Q: What does ωB97X-D3(BJ) give for the product complex of the gas-phase silylation NbCp(CO)4 + SiH4 → Nb(SiH3)(CO)4 + CpH (spin multiplicity 1)?
A: The ΔS(298 K, 1 bar) relative to separated reactants is -145.9 J/(mol K) and the Hirshfeld fragment charge (first reactant) is 0.12 e.

Q: What does ωB97X-D3(BJ) give for an intermediate of the gas-phase oxidative addition Ru(CH2CHCH2)2 + SiH2Cl2 → Ru(CH2CHCH2)2(SiH2Cl)Cl (singlet, with both the old and the new bonds)?
A: The ΔS(298 K, 1 bar) relative to separated reactants is -181.3 J/(mol K), the additional inter-reactant Ru–H bond distance is 1.65 Å, the MBO(Ru–H) for the additional bond between reactants 1 and 2 is 0.49 and the Hirshfeld fragment charge (first reactant) is 0.11 e.

Q: What does ωB97X-D3(BJ) give for the product complex of the gas-phase abstraction Pt(CH3)2(CO)2 + O → Pt(CH2)(CH3)(CO)2 + OH (triplet)?
A: The ΔS(298 K, 1 bar) relative to separated reactants is -100.3 J/(mol K), the additional inter-reactant Pt–O bond distance is 2.25 Å, the MBO(Pt–O) for the additional bond between reactants 1 and 2 is 0.61, the Hirshfeld fragment charge (first reactant) is 0.38 e and the sum of atomic spin populations over the first reactant is 1.50.

Q: What does ωB97X-D3(BJ) give for an intermediate formed when MoOF₄ undergoes gas-phase ligand exchange with BCl₃ to yield MoOClF₃ and BCl₂F (spin multiplicity 1, containing both the breaking and the forming bonds)?
A: The ΔS(298 K, 1 bar) relative to separated reactants is -162.5 J/(mol K) and the Hirshfeld fragment charge (first reactant) is 0.19 e.

Q: What does ωB97X-D3(BJ) give for the reactant complex of the gas-phase abstraction Ni(dmap)2 + CH3 → Ni(CH3N(CH3)CHCH(CH3)O)(dmap) + CH4 (doublet; dmap: 1-dimethylamino-2-propoxide)?
A: The ΔS(298 K, 1 bar) relative to separated reactants is -107.8 J/(mol K), the Hirshfeld fragment charge (first reactant) is -0.02 e and the sum of atomic spin populations over the first reactant is 0.05.

Q: What does ωB97X-D3(BJ) (ωB97X-V for some structures) give for the reactant complex of the gas-phase ligand exchange WH3(O)Cl + BH3 → WH4(O) + BH2Cl (singlet)?
A: The ΔS(298 K, 1 bar) relative to separated reactants is -148.0 J/(mol K).

Task: estimate the ωB97X-D3(BJ) result for the product complex of the gas-phase protolysis Sc(acac)3 + HCl → Sc(acac)2Cl + Hacac (singlet; Hacac: acetylacetone (enol), acac: acetylacetonate).
Answer: ΔS(298 K, 1 bar) relative to separated reactants -137.0 J/(mol K) and Hirshfeld fragment charge (first reactant) 0.20 e

Q: What does ωB97X-D3(BJ) give for an intermediate of the gas-phase ligand exchange Ir(acac)(CO)2 + GeH4 → IrH(CO)2 + GeH3OC(CH3)(CHC(CH3)(O)) (singlet, whose only reacting bonds are the old Ir-O and the new Ir-H, off the path; acac: acetylacetonate)?
A: The ΔS(298 K, 1 bar) relative to separated reactants is -129.9 J/(mol K), the additional inter-reactant Ir–Ge bond distance is 2.46 Å, the MBO(Ir–Ge) for the additional bond between reactants 1 and 2 is 0.79 and the Hirshfeld fragment charge (first reactant) is 0.13 e.

Task: estimate the ωB97X-D3(BJ) result for the product complex for the gas-phase ligand-exchange reaction SnCl₄ + Ga(CH₃)₃ → Sn(CH₃)Cl₃ + Ga(CH₃)₂Cl (spin multiplicity 1).
Answer: ΔS(298 K, 1 bar) relative to separated reactants -150.9 J/(mol K), additional inter-reactant Cl–Ga bond distance 2.50 Å, MBO(Cl–Ga) for the additional bond between reactants 1 and 2 0.35 and Hirshfeld fragment charge (first reactant) -0.15 e

Task: estimate the ωB97X-D3(BJ) result for the pre-reactive complex for the protonolysis reaction Sc(NH₂)Cl₂ + NH₃ → Sc(NH₂)₂Cl + HCl in the gas phase (spin multiplicity 1).
Answer: ΔS(298 K, 1 bar) relative to separated reactants -128.1 J/(mol K) and Hirshfeld fragment charge (first reactant) -0.29 e

Q: What does ωB97X-D3(BJ) give for the reactant complex of the gas-phase abstraction Ti(N(CH3)2)2Cl2 + NH2 → Ti(CH3NCH2)(N(CH3)2)Cl2 + NH3 (doublet spin state)?
A: The ΔS(298 K, 1 bar) relative to separated reactants is -157.1 J/(mol K), the additional inter-reactant Ti–N bond distance is 2.18 Å, the MBO(Ti–N) for the additional bond between reactants 1 and 2 is 0.46, the additional inter-reactant Cl–N bond distance is 2.51 Å, the MBO(Cl–N) for the additional bond between reactants 1 and 2 is 0.23 and the Hirshfeld fragment charge (first reactant) is -0.12 e.

Task: estimate the ωB97X-D3(BJ) result for the product complex of the gas-phase abstraction Ir(EtCp)(CO)2 + O → Ir(cyclo[C(CHCH3)CHCHCHCH])(CO)2 + OH (triplet electronic state).
Answer: ΔS(298 K, 1 bar) relative to separated reactants -103.5 J/(mol K), additional inter-reactant Ir–O bond distance 2.26 Å, MBO(Ir–O) for the additional bond between reactants 1 and 2 0.56, Hirshfeld fragment charge (first reactant) 0.43 e and sum of atomic spin populations over the first reactant 1.68

Q: What does ωB97X-D3(BJ) give for the product complex of the gas-phase protolysis RuCp2 + PH3 → Ru(PH2)Cp + CpH (singlet)?
A: The ΔS(298 K, 1 bar) relative to separated reactants is -137.1 J/(mol K) and the Hirshfeld fragment charge (first reactant) is 0.17 e.

Task: estimate the ωB97X-D3(BJ) result for the initial complex of RhF₆ with Ga(CH₃)₃ on the gas-phase ligand-exchange pathway to Rh(CH₃)F₅ + Ga(CH₃)₂F (quartet state).
Answer: ΔS(298 K, 1 bar) relative to separated reactants -134.0 J/(mol K), additional inter-reactant F–Ga bond distance 2.11 Å, MBO(F–Ga) for the additional bond between reactants 1 and 2 0.27, Hirshfeld fragment charge (first reactant) -0.36 e and sum of atomic spin populations over the first reactant 2.01

Q: What does ωB97X-D3(BJ) give for the pre-reactive complex for the protonolysis reaction Ta(NH₂)₂F₃ + NH₃ → Ta(NH₂)₃F₂ + HF in the gas phase (spin multiplicity 1)?
A: The ΔS(298 K, 1 bar) relative to separated reactants is -138.5 J/(mol K) and the Hirshfeld fragment charge (first reactant) is -0.26 e.

Q: What does ωB97X-D3(BJ) give for the product complex for the gas-phase ligand-exchange reaction Ta(CH₃O)₅ + Zn(C₂H₅)₂ → Ta(C₂H₅)(CH₃O)₄ + Zn(C₂H₅)(CH₃O) (spin multiplicity 1)?
A: The ΔS(298 K, 1 bar) relative to separated reactants is -210.2 J/(mol K), the O–Zn bond length for the shorter additional bond between the two reactants is 2.08 Å, the MBO(O–Zn) for the shorter additional inter-reactant bond is 0.29, the length of the longer additional bond between the reactants (O-Zn) is 2.10 Å, the Mayer BO (O-Zn, longer additional reactant–reactant bond) is 0.28 and the Hirshfeld fragment charge (first reactant) is -0.02 e.